First-principles data

Crystal, Case, Functional, Remark, "N 1s binding energy (referenced to the Fermi level, calibrated to one measured line) [eV]"
Ir(111)-(2×2) with 0.25 ML of O in fcc sites, "N atom (bonded to 2 C and Si; one of 2 alike) of intact adsorbed SiMe2(NMe2)2, coverage 0.98 per nm²", RPBE ΔSCF on r2SCAN+rVV10 geometries, "its lab check passed, but had no case like this", 398.28